Computed values

PBEsol run on CaPdAlSi2 (I-4m2) finished: formation energy = -0.67 eV/atom
PET-MAD-S 1.6 (machine-learned potential) run on Pd1 Pt3 Te4 (C2/m) finished: formation energy = -0.24 eV/atom
PBEsol run on C1 Ge1 Pb2 (P6_3mc) finished: formation energy = 1.05 eV/atom
LDA run on CoSn2 (I4/mcm) finished: formation energy = -0.17 eV/atom
PBEsol run on Cs1 O1 Rb5 Te2 (Cm) finished: formation energy = -1.02 eV/atom
r2SCAN run on Hg1 Sn2 Te5 Zn2 (Imm2) finished: formation energy = -0.20 eV/atom
r2SCAN run on Cu1 Se3 Sr1 Y1 (Cmcm) finished: formation energy = -1.81 eV/atom
BEEF-vdW run on Ca1 P4 Pd2 (I4/mmm) finished: formation energy = -0.52 eV/atom
PBEsol run on Cu2AlSi2 (P-3m1) finished: formation energy = 0.06 eV/atom
r2SCAN run on MgNiSi (P4/nmm) finished: formation energy = -0.39 eV/atom
PET-OMAD-S (machine-learned potential) run on IrCd2 (Fm-3m) finished: formation energy = 0.33 eV/atom
WC run on As1 Bi1 La3 Sb1 (C2/c) finished: formation energy = -1.27 eV/atom